First-principles data

| Formula | Space group | System | Functional | Remark | Result |
|---|---|---|---|---|---|
| chalcopyrite copper gallium ditelluride | - | [001] axis strained uniaxially by +1.5% | MACE-MPA-0 (machine-learned potential) | without LO-TO splitting | highest-frequency Γ mode without LO–TO splitting 191 cm^-1 |
| Si2Te3S | #8 | - | HSE06+D3 | doubtful: it relaxed to a cell whose proportions differ from the given one's by over 8% | highest phonon frequency at q = 0 for the cell used in the calculation 538.3 cm^-1; ΔH_mix relative to SiS2 (Ibam) and SiTe2 (Ibam) 21.03 meV/atom |